Computed values

## Ac2CeRb3S6 [C2/m, No. 12]
r2SCAN+rVV10 results
electrons per atom (filled shells, Rb 4p): 6.0
band centre from the valence band top (filled shells, Rb 4p): -11.67 eV
electrons per atom (filled shells, Ce 5d): 1.7
electrons per atom (filled shells, Ce 4f): 1.2
band centre from the valence band top (filled shells, Ce 4f): -0.27 eV
electrons per atom (filled shells, Ac 6d): 1.7

## SnCuNi [P4_2/mmc, No. 131]
r2SCAN results
electrons per atom (filled shells, Sn 5p): 3.0
band centre from the Fermi level (filled shells, Sn 5p): -3.69 eV

## Al2Cr3V [P4mm, No. 99]
r2SCAN results
electrons per atom (filled shells, V 3d): 4.0
band centre from the Fermi level (filled shells, V 3d): -1.53 eV
electrons per atom (filled shells, Cr 3d): 5.1
band centre from the Fermi level (filled shells, Cr 3d): -2.10 eV
electrons per atom (filled shells, Al 3p): 2.4
band centre from the Fermi level (filled shells, Al 3p): -3.20 eV

## PtScGe [P6_3mc, No. 186]
r2SCAN results
electrons per atom (filled shells, Sc 3d): 1.8
band centre from the Fermi level (filled shells, Sc 3d): -2.35 eV
electrons per atom (filled shells, Pt 5d): 9.0
band centre from the Fermi level (filled shells, Pt 5d): -3.77 eV
electrons per atom (filled shells, Ge 4s): 1.4
band centre from the Fermi level (filled shells, Ge 4s): -9.18 eV

## PdGeS3 [C2/m, No. 12]
r2SCAN+rVV10 results
electrons per atom (filled shells, Pd 4d): 8.9
band centre from the valence band top (filled shells, Pd 4d): -2.39 eV
electrons per atom (filled shells, Ge 4s): 1.2
band centre from the valence band top (filled shells, Ge 4s): -10.19 eV
electrons per atom (filled shells, Ge 4p): 2.2
electrons per atom (filled shells, S 3p): 4.4

## Zn4Au2Ag [P2_1/m, No. 11]
r2SCAN results
electrons per atom (filled shells, Ag 4d): 9.9
band centre from the Fermi level (filled shells, Ag 4d): -5.11 eV
electrons per atom (filled shells, Au 5d): 9.8
band centre from the Fermi level (filled shells, Au 5d): -5.00 eV
electrons per atom (filled shells, Zn 3d): 10
band centre from the Fermi level (filled shells, Zn 3d): -7.83 eV

## InZrNi2 [Pmma, No. 51]
r2SCAN results
electrons per atom (filled shells, Ni 3d): 8.8
band centre from the Fermi level (filled shells, Ni 3d): -2.19 eV
electrons per atom (filled shells, Zr 4d): 3.1
band centre from the Fermi level (filled shells, Zr 4d): -2.51 eV
electrons per atom (filled shells, In 5s): 1.1
band centre from the Fermi level (filled shells, In 5s): -6.48 eV

## Al3PtNi2Zr3 [P-62m, No. 189]
r2SCAN results
electrons per atom (filled shells, Zr 4d): 3.1
band centre from the Fermi level (filled shells, Zr 4d): -2.08 eV
electrons per atom (filled shells, Ni 3d): 8.8
band centre from the Fermi level (filled shells, Ni 3d): -2.14 eV
electrons per atom (filled shells, Pt 5d): 8.9
band centre from the Fermi level (filled shells, Pt 5d): -4.45 eV

## Zn2Ga4Al5 [P-1]
r2SCAN results
electrons per atom (filled shells, Al 3p): 2.2
band centre from the Fermi level (filled shells, Al 3p): -4.53 eV

## C7H3Cl2NO [P-1, No. 2]
r2SCAN+rVV10 results
electrons per atom (filled shells, C 2p): 2.6
band centre from the valence band top (filled shells, C 2p): -5.37 eV
electrons per atom (filled shells, H 1s): 0.6
band centre from the valence band top (filled shells, H 1s): -6.78 eV
electrons per atom (filled shells, O 2p): 4.7
band centre from the valence band top (filled shells, O 2p): -5.20 eV

## Y3Se2S2 [C2/m, No. 12]
r2SCAN+rVV10 results
electrons per atom (filled shells, Y 4d): 1.9
electrons per atom (filled shells, Se 4p): 4.7
band centre from the Fermi level (filled shells, Se 4p): -4.50 eV
electrons per atom (filled shells, S 3p): 4.7
band centre from the Fermi level (filled shells, S 3p): -4.30 eV

## ordered Hf0.5Zr0.5Ga3 [P4/mmm, No. 123]
r2SCAN results
electrons per atom (filled shells, Ga 4p): 2.0
band centre from the Fermi level (filled shells, Ga 4p): -4.37 eV

## C6H6CdN10O2S [P-1]
r2SCAN+rVV10 results
electrons per atom (filled shells, N 2p): 3.3
band centre from the valence band top (filled shells, N 2p): -4.69 eV
electrons per atom (filled shells, H 1s): 0.7
band centre from the valence band top (filled shells, H 1s): -7.27 eV
electrons per atom (filled shells, S 3p): 1.4
band centre from the valence band top (filled shells, S 3p): -8.94 eV

## Ta2NbPd8 [C2/m]
r2SCAN results
electrons per atom (filled shells, Ta 5d): 3.7
band centre from the Fermi level (filled shells, Ta 5d): -3.29 eV
electrons per atom (filled shells, Nb 4d): 4.0
band centre from the Fermi level (filled shells, Nb 4d): -2.92 eV
electrons per atom (filled shells, Pd 4d): 9.2
band centre from the Fermi level (filled shells, Pd 4d): -3.67 eV

## O3-NaTiS2 [R-3m]
r2SCAN results
electrons per atom (filled shells, Ti 3d): 2.7
band centre from the Fermi level (filled shells, Ti 3d): -3.05 eV
electrons per atom (filled shells, S 3p): 4.9
band centre from the Fermi level (filled shells, S 3p): -4.02 eV

## MgSb2F12 [C2, No. 5]
r2SCAN+rVV10 results
electrons per atom (filled shells, Sb 5s): 0.6
band centre from the valence band top (filled shells, Sb 5s): -7.05 eV
electrons per atom (filled shells, Sb 5p): 0.8
band centre from the valence band top (filled shells, Sb 5p): -3.71 eV
electrons per atom (filled shells, F 2p): 5.6
band centre from the valence band top (filled shells, F 2p): -1.74 eV

## Ru2TmBa3O9 [P6_3/mmc, No. 194]
r2SCAN results
electrons per atom (filled shells, Ba 5p): 5.9
band centre from the valence band top (filled shells, Ba 5p): -12.06 eV
electrons per atom (filled shells, Tm 5d): 1.3
band centre from the valence band top (filled shells, Tm 5d): -3.88 eV
electrons per atom (filled shells, Ru 4d): 5.7
band centre from the valence band top (filled shells, Ru 4d): -4.40 eV

## WOF4 [I4, No. 79]
r2SCAN+rVV10 results
electrons per atom (filled shells, W 5d): 2.8
band centre from the valence band top (filled shells, W 5d): -3.74 eV
electrons per atom (filled shells, O 2p): 4.7
band centre from the valence band top (filled shells, O 2p): -1.52 eV
electrons per atom (filled shells, F 2p): 5.4
band centre from the valence band top (filled shells, F 2p): -2.05 eV

## Zn11CoZr [C2/m, No. 12]
r2SCAN results
electrons per atom (filled shells, Zr 4d): 3.8
band centre from the Fermi level (filled shells, Zr 4d): -1.91 eV
electrons per atom (filled shells, Co 3d): 8.1
band centre from the Fermi level (filled shells, Co 3d): -1.80 eV
electrons per atom (filled shells, Zn 3d): 10
band centre from the Fermi level (filled shells, Zn 3d): -7.76 eV

## CsAcHgS3 [P21/m]
r2SCAN+rVV10 results
electrons per atom (filled shells, Cs 5p): 6.0
band centre from the valence band top (filled shells, Cs 5p): -7.37 eV
electrons per atom (filled shells, Hg 5d): 9.9
band centre from the valence band top (filled shells, Hg 5d): -6.19 eV
electrons per atom (filled shells, Ac 6d): 1.8
electrons per atom (filled shells, Ac 5f): 0.5

## CuPt12Hf3 [P4/mmm, No. 123]
r2SCAN results
electrons per atom (filled shells, Hf 5d): 2.9
band centre from the Fermi level (filled shells, Hf 5d): -3.95 eV
electrons per atom (filled shells, Pt 5d): 8.9
band centre from the Fermi level (filled shells, Pt 5d): -3.62 eV
electrons per atom (filled shells, Cu 3d): 9.8
band centre from the Fermi level (filled shells, Cu 3d): -1.94 eV

## VZr4Se8 [C2/m, No. 12]
r2SCAN results
electrons per atom (filled shells, Zr 4d): 2.8
electrons per atom (filled shells, V 3d): 3.8
band centre from the Fermi level (filled shells, V 3d): -1.85 eV
electrons per atom (filled shells, Se 4p): 4.5
band centre from the Fermi level (filled shells, Se 4p): -3.70 eV

## Ca3In2Ga3 [Cmcm]
r2SCAN results
electrons per atom (filled shells, Ga 4p): 2.7
band centre from the Fermi level (filled shells, Ga 4p): -2.31 eV

## MnCu2Se4 [Imma, No. 74]
r2SCAN results
electrons per atom (filled shells, Cu 3d): 9.6
band centre from the Fermi level (filled shells, Cu 3d): -2.83 eV
electrons per atom (filled shells, Mn 3d): 5.3
band centre from the Fermi level (filled shells, Mn 3d): -3.46 eV
electrons per atom (filled shells, Se 4p): 4.6
band centre from the Fermi level (filled shells, Se 4p): -3.32 eV

## VNa6F8 [Fm-3m, No. 225]
r2SCAN+U results
electrons per atom (filled shells, V 3d): 3.5
band centre from the valence band top (filled shells, V 3d): -0.85 eV
electrons per atom (filled shells, F 2p): 5.8
band centre from the valence band top (filled shells, F 2p): -5.87 eV

## In3Ir2ZrHf2 [Amm2, No. 38]
r2SCAN results
electrons per atom (filled shells, Hf 5d): 3.0
band centre from the Fermi level (filled shells, Hf 5d): -2.95 eV
electrons per atom (filled shells, Zr 4d): 3.0
band centre from the Fermi level (filled shells, Zr 4d): -2.75 eV
electrons per atom (filled shells, Ir 5d): 8.0
band centre from the Fermi level (filled shells, Ir 5d): -3.34 eV

## RbSbP2S6 [P2_1, No. 4]
r2SCAN+rVV10 results
electrons per atom (filled shells, Rb 4p): 6.0
band centre from the valence band top (filled shells, Rb 4p): -9.66 eV
electrons per atom (filled shells, Sb 5s): 1.9
band centre from the valence band top (filled shells, Sb 5s): -7.71 eV
electrons per atom (filled shells, Sb 5p): 2.3
electrons per atom (filled shells, P 3p): 2.9

## C8H16Cl2O2Pt [C2/c, No. 15]
r2SCAN+rVV10 results
electrons per atom (filled shells, Pt 5d): 8.5
band centre from the valence band top (filled shells, Pt 5d): -1.64 eV
electrons per atom (filled shells, H 1s): 0.7
band centre from the valence band top (filled shells, H 1s): -4.89 eV
electrons per atom (filled shells, C 2p): 2.9
band centre from the valence band top (filled shells, C 2p): -4.83 eV

## Sn2RhLa [Cmcm, No. 63]
r2SCAN results
electrons per atom (filled shells, La 5d): 2.2
band centre from the Fermi level (filled shells, La 5d): -2.47 eV
electrons per atom (filled shells, La 4f): 0.2
band centre from the Fermi level (filled shells, La 4f): -1.79 eV
electrons per atom (filled shells, Rh 4d): 8.4
band centre from the Fermi level (filled shells, Rh 4d): -2.50 eV

## ZrFe2Al5 [Cmme]
r2SCAN results
electrons per atom (filled shells, Zr 4d): 3.5
band centre from the Fermi level (filled shells, Zr 4d): -2.36 eV
electrons per atom (filled shells, Fe 3d): 6.9
band centre from the Fermi level (filled shells, Fe 3d): -2.65 eV
electrons per atom (filled shells, Al 3p): 2.2
band centre from the Fermi level (filled shells, Al 3p): -3.86 eV

## Ag4SF2 [P2_1/m, No. 11]
r2SCAN results
electrons per atom (filled shells, Ag 4d): 9.8
band centre from the Fermi level (filled shells, Ag 4d): -3.22 eV
electrons per atom (filled shells, S 3p): 4.9
band centre from the Fermi level (filled shells, S 3p): -3.25 eV
electrons per atom (filled shells, F 2p): 5.7
band centre from the Fermi level (filled shells, F 2p): -4.55 eV

## Rb2SiTe3 [P-1, No. 2]
r2SCAN+rVV10 results
electrons per atom (filled shells, Rb 4p): 6.0
band centre from the valence band top (filled shells, Rb 4p): -10.83 eV
electrons per atom (filled shells, Si 3p): 2.5
electrons per atom (filled shells, Te 5s): 1.8
band centre from the valence band top (filled shells, Te 5s): -10.07 eV
electrons per atom (filled shells, Te 5p): 4.7